Computed values

When gillespite I (BaFeO10Si4) is calculated with LAK, the formation energy per atom is -2.91 eV per atom.